| crystal | symmetry | case | method | work function [eV] |
|---|---|---|---|---|
| Sr3IrN3 | P63/m | (0001) surface, 13.1 Å film | SG4 | 2.72 |